Computed values

At the PBEsol on HSE06 geometries level, Be substituting for Al paired with Ti substituting for Al in w-AlN (charge +1, spin 1/2, about Cs symmetry, nucleus: Al with 4 N at 1.87 to 1.90 Å, 1.89 Å from the atom with the most spin, mean of 2 alike) shows a ²⁷Al quadrupolar coupling constant of 4.62 MHz and a local spin population from Voronoi analysis of 0.000 electrons.

According to HSE06, C substituting for O paired with C substituting for O in sapphire (Al₂O₃) (charge +1, spin 1/2, about C1 symmetry, nucleus: Al with 5 O at 1.83 to 2.06 Å and 1 C at 2.09 Å, 2.09 Å from the atom with the most spin) has a ²⁷Al quadrupolar coupling constant of -6.85 MHz, a nuclear quadrupole coupling asymmetry η of 0.82, a local spin population from Voronoi analysis of 0.061 electrons, a s contribution to the site's PAW-sphere spin magnetisation of 0.015 electrons, an integrated p spin density inside the atomic PAW sphere of 0.024 electrons and a d-projected spin magnetization within the atom's PAW sphere of 0.011 electrons.